Simulation summary

Task: estimate the HSE06 (partly with r2SCAN force constants) + T-matrix and Boltzmann transport result for a Nb_{Ge} center in diamond-cubic Ge [Fd3̄m, No. 227] (neutral, 1 unpaired electron, Nb relaxed off the site, like an interstitial beside a vacancy) (remark: the same calculation in r2SCAN missed its lab check; leaves out scattering by the defect's spin or reorientation; rough, as its electronic state depends on the k-points).
Answer: defect density threshold for 10% suppression of κph at room temperature 5e+18 cm⁻³ and defect density threshold for 50% suppression of κph at room temperature 8e+19 cm⁻³

Task: estimate the r²SCAN result for an extra Zn atom in amorphous Ta50N32O18 (relaxed from the largest voids, mean over sites) (remark: a learned potential made the glass).
Answer: atoms-in-molecules (AIM) charge on Zn at the saddle of the easiest diffusion jump 0.65 e, atoms-in-molecules (AIM) volume of Zn at the saddle of the easiest diffusion jump 13.1 Å³, Zn magnetic moment at the saddle point of the easiest hop 0 Bohr magnetons and NN distance of Zn (saddle point, lowest-barrier hop) 2.00 Å

Task: estimate the r²SCAN result for an O atom (bonded to 3 In and 1 Zn; 3.44 Å from the defect) at an O vacancy with one H 3.4 Å away (charge -1; as H on metal; the missing O was bonded to 3 In and 1 Zn; the metals nearest to the vacant site are In at 1.7 Å, Zn at 2.0 Å, Zn at 2.2 Å, Zn at 2.7 Å and Zn at 3.0 Å) in amorphous indium-zinc oxide (1:3 In:Zn) (remark: such values missed their lab check; a learned potential made the glass; it may ionize in a larger cell; metals trap two of the electrons, and in HSE06 such forms are almost never as stable as charge +1).
Answer: ¹⁷O C_Q -1.86 MHz and asymmetry ηQ of the quadrupole coupling tensor 0.28

Q: What does PBEsol on r2SCAN geometries give for substitutional Au on the Ti site in amorphous Ti₄₇N₃₃O₂₀ (mean over sites) (remark: not checked against measurements; a learned potential made the glass)?
A: The ΔE_sub, reference: bulk Au, bulk Ti is 4.84 eV.

Q: What does r2SCAN+rVV10//rev-vdW-DF2 give for SiH₃SiH₂/IrSi(011) (b < a < c setting, Si-terminated) with 8.9 Cl/nm² preadsorbed (1.57 nm² cell) (remark: the same calculation in rev-vdW-DF2 missed its lab check on clean surfaces; an adsorbate has partly split)?
A: The change in adsorption energy relative to the clean surface (positive = weaker binding) is 0.94 eV.

Q: What does HISS give for an Al vacancy near the pseudomorphic Al₀.₅Ga₀.₅N/GaN(0001) interface (3.5 Å into the Al0.5Ga0.5N from interface 2, the N face, (000-1), of GaN against Al0.5Ga0.5N, at a site bonded to 4 N) (remark: one site in one model; shallow levels aren't counted; the defect moves or rebonds away from this site; a broken-symmetry spin state)?
A: The lowest-energy charge state with the Fermi level at the GaN valence band edge is 4 e and the most stable defect charge when the Fermi energy is at the bottom of the GaN conduction band is -3 e.

Q: What does HSE06 ΔSCF on r2SCAN geometries give for the (Sn_{Hf} + Ti_{Hf}) complex in monoclinic HfO₂ (charge 0, atom: Sn with 7 O at 2.02 to 2.44 Å, part of the defect) (remark: such values missed their lab check, which had only other elements)?
A: The Sn 3d core-level binding energy shift relative to substitutional Sn on the Hf site in charge state 0 is 0.00 eV.

Q: What does r2SCAN+rVV10 give for adsorbed W(CO)₆ on rutile TiO₂(110) after fluorination to 5.2 terminal plus 5.2 bridging F per nm² (coverage 0.87 per nm², intact) (remark: the gap nearly closes, so it's sensitive to the cell and method; the surface is metastable, as it has a lower form)?
A: The closest nonbonded contact between adsorbate O and surface Ti is 3.84 Å.